CuInO2 [P3m1], (11-20) surface, 3.5 Å film | DFT-PBEsol | surface energy γ 0.72 J/m^2
alpha-cristobalite SiO2 [P41212], (001) surface, 8.9 Å film | DFT-PBE | surface energy γ 1.89 J/m^2; vs measured: SiO2 (phase not stated): mean surface energy 0.287 J/m² (surface free energy in vacuo)
In<sub>3</sub>P<sub>2</sub>As [P3m1, No. 156], (11-20) facet, film thickness 4.2 Å | DFT (LDA) | surface energy γ 0.61 J/m^2
GaAlO3 [R-3], (11-20) surface, 7.3 Å film | PET-MAD-S 1.6 (machine-learned potential) | surface energy γ 1.88 J/m^2
Sn2CGe [R3m], (11-20) surface, 7.9 Å film | DFT-PBEsol (remark: doubtful: it includes the strain energy of another functional's geometry) | surface energy γ 0.70 J/m^2
In<sub>2</sub>Si<sub>2</sub>O<sub>7</sub> (indium disilicate) [C2/m, No. 12], (110) facet, film thickness 5.2 Å | PW91 (remark: doubtful: it includes the strain energy of another functional's geometry) | surface energy γ 0.91 J/m^2
ZrGeTe<sub>4</sub> [Cmc2<sub>1</sub>, No. 36], (110) facet, film thickness 3.8 Å | DFT (LDA) (remark: doubtful: it includes the strain energy of another functional's geometry) | surface energy γ 0.51 J/m^2
RuCuAl<sub>2</sub> [P4/mmm, No. 123], (110) facet, film thickness 6.4 Å | DFT-PBEsol | surface energy γ 1.86 J/m^2